Calculated properties

Calculations on the reaction Rh(Me-amd)(CO)2* + O* → Rh(CH3NC(CH3)NCH2)(CO)2* + OH* on Rh(111) (Me-amd: N,N'-dimethylacetamidinate) with r2SCAN+rVV10//rev-vdW-DF2 (remark: this method puts whole depositions too far uphill; a bond is so stretched that an adsorbate may be little more than its pieces; a ligand is bound by another atom than usual; the slab's lower magnetic state isn't used) yield a Δ_rE for separately adsorbed species of -0.09 eV.
Calculations on the reaction Mo(EtCp)2* + O* → Mo(cyclo[C(CHCH3)CHCHCHCH])(EtCp)* + OH* on Mo(110) with rev-vdW-DF2 (remark: the barrier may be too low, as DFT didn't follow the whole path) yield a C–H distance in the transition state, breaking bond of 1.88 Å, a H-O bond length in the transition state (forming bond) of 1.03 Å, a magnitude of the imaginary frequency at the transition state in the rigid-slab approximation of 35 cm⁻¹, a q_ads(TS), net Bader charge of -1.97 e and a zero-point energy contribution to the forward activation barrier of -0.07 eV.
With GGA-PBEsol, we obtain for a Hf atom occupying a Ti lattice site in C54 TiSi2 [Fddd] (remark: not checked against measurements) a relaxation volume of 6.2 Å3, a biaxial strain coefficient of the formation energy, (001) plane, tensile strain positive of -95 meV/% and a slope of defect formation energy vs. axial tensile strain, uniaxial stress in the [100] direction of -46 meV/%.
With rev-vdW-DF2, we obtain for atomic Si adsorbed on Ni(111) (remark: this method missed its lab check) a formation energy relative to SiH4(g) and H2(g) of -0.85 eV.
With r2SCAN+rVV10 on rev-vdW-DF2 geometries, we obtain for an ordered monolayer of the carboxylic acid C9H18O2 (R-COOH → RCOO* + H*, R = octyl, H* on a surface anion) on bare (001) surface of the monoclinic polymorph of HfO2 (remark: not checked against measurements; a small difference, which magnifies errors; at one density or more, includes a rearrangement of the surface) a reaction energy per additional molecule as coverage goes from 2.53 to 3.79 nm⁻² (negative if favourable) of -2.7 eV.
Calculations on gaseous Os(OH)2 (name: dihydroxoosmium) with PBE0-D3(BJ)//ωB97X-D3(BJ) (remark: a ground state's spin is unsure) yield an electronic energy difference E(quintet) − E(triplet) of 0.10 eV.
With DFT-LDA, we obtain for the antipolar Pbca phase of Hf0.5Zr0.5O2 with 6.25% Ge substitution on the cation sublattice (clamped to the polar phase's (001) plane at +3% biaxial strain, in its own lowest orientation, one quasi-random Hf15Zr15Ge2O64 cell) (remark: not checked against measurements) a min(a_pc, b_pc, c_pc) of 4.824 Å, a second-longest pseudocubic lattice parameter of 5.126 Å and a longest edge of the pseudocubic cell of 5.371 Å.
With ωB97M-V/SMD//B3LYP-D4, we obtain for the first intermediate in the aqueous cleavage of the Si-O bond of SiF2-O in the ring SiF2O(SiH2O)2 (a cluster model of strained SiO2) by F⁻ (3 further explicit waters, etchant at 1 mol/L, associative path; at this point: adduct) a Si-O Wiberg bond order (bond to the leaving group) of 0.63, an intrinsic atomic orbital partial charge on the central silicon atom of 1.99 e and a leaving O atom charge (IAO) of -1.01 e.
With r2SCAN-D4//ωB97X-D3(BJ), we obtain for the dissociative (e,2e) reaction of gas-phase S(O)H leading to neutral SH and the O⁺ ion (remark: not checked against measurements) a 0 K thermochemical limit for the reaction of 18.07 eV.
Calculations on F-containing a-SiO2 with 0.7 HF/nm² adsorbed (rearranged structure) (1.45 nm² cell) with RPBE//r2SCAN+rVV10 (remark: a rebuilt layer, which a real surface needn't reach; one patch of a glass that a learned potential made) yield a change in vacuum level on surface modification, aligned to the potential in the slab interior of -0.22 eV.
Calculations on the aqueous deprotonation with ligand loss [MoO(OH)2(H2O)3]⁺ → [MoO(OH)3(H2O)] + H2O + H⁺ with PBE0-D3(BJ)/SMD//B3LYP-D4 with 12 explicit outer waters (remark: the same calculation in ωB97M-V/SMD missed its lab check; the method's mean absolute error on like measurements is 2.2 log units) yield an acid ionization constant (pK_a) at 25 °C of 0.2.
Calculations on the Ge–vacancy complex (Ge_Ga–V_O) in monoclinic Ga2O3 (in its lowest form at each charge) with r²SCAN (remark: not checked against measurements) yield a V_rel (q = +1, E_F = VBM) of -3.1 Å3, a relaxation volume in charge state +1 with the Fermi level at the conduction band minimum of 4.1 Å3, a strain derivative of the defect formation energy, dE_f/dε, for biaxial tension in the (001) plane, q = +1, E_F at the VBM of 80 meV/% and a slope of defect formation energy vs. tensile strain, uniaxial stress along [100], charge +1, Fermi level at the valence band edge of -51 meV/%.